- Mg3Te2Se (Cc, monoclinic): HSE06 computed bandgap energy 3.20 eV
- Li4Cu2AlSn2BS10(201) surface (P222_1, orthorhombic): r²SCAN γ_surf 0.49 J/m2
- FeIr2Be(110) surface (Fm-3m, cubic), slab: large: r²SCAN r²SCAN adsorption energy of N -0.58 eV, r²SCAN adsorption energy of O -0.44 eV, r2SCAN adsorption energy of N relative to that of O -0.14 eV
- Pd3Au6Sn (Cmmm, orthorhombic): r2SCAN+rVV10 magnetic moment per atom 0.00 μB per atom
- NiWO4 (P-42_1m, tetragonal): r2SCAN+U magnetic moment per atom 0.00 μB per atom
- BeThN2 (P2_1, monoclinic): r2SCANh computed E_g (direct) 3.52 eV, computed band gap with SOC 2.83 eV, ρ 8.64 g/cm3, energy relative to competing phases -36 meV atom⁻¹ [experimental value: BeThN2 (hexagonal): density = 9.464 g/cm³ (X-ray density)]
- NaLi3Ca2Zr2F16 (P-4, tetragonal): HSE06 ΔE_f -3.69 eV per atom
- Ge2As2Te5 (P-3m1, trigonal): rev-vdW-DF2 average volume per atom 27.5 Å^3/atom
- Hf3Ta2Si3B(10-10) surface (P6_3/mcm, hexagonal): r²SCAN γ_surf 2.23 J/m2
- In4SbTe3 (Pm-3m, cubic): r2SCAN+rVV10 ΔE_f -0.33 eV per atom
- Tc3CO (P-3m1), (0001) surface: r²SCAN workfunction 7.03 eV
- W2O3 (R-3c, rhombohedral): r2SCAN+U computed bandgap energy 2.09 eV
- CaSi2O5 (P21/c): HSE06 computed bandgap energy 6.84 eV
- RuOsSi4 (Cmce, orthorhombic), gap: HSE06, wavelength: 589, thickness: 500: r2SCAN with independent particles and HSE06's gap variation of the optical absorption onset with polarisation 0.08 eV, optical absorption coefficient α at 589 nm 6.21 per μm, theoretical maximum solar cell efficiency for a film 500 nm thick 14.4 %, ε_∞ (IPA) 15.64
- Li21Pd16H21 (I4/mmm, tetragonal): r²SCAN average volume per atom 9.9 Å^3/atom
- β-CsSnI3: r2SCAN+rVV10 compression modulus 19 GPa